DFT results

Calculations on interstitial Ni in wurtzite GaN in P63mc (charge +1, spin 1/2, about Cs symmetry, nucleus: Ga with 4 N at 1.93 to 1.95 Å, 3.84 Å from the atom with the most spin) with HSE yield an e²qQ/h for ⁶⁹Ga of 8.00 MHz, an asymmetry parameter of the electric-field-gradient (EFG) tensor of 0.58, an integrated spin magnetization in the atom's Voronoi volume of 0.001 electrons, a s-orbital spin population in the atom's PAW sphere of -0.001 electrons, an integrated p spin density inside the atomic PAW sphere of -0.002 electrons and a d-orbital spin population in the atom's PAW sphere of 0.001 electrons.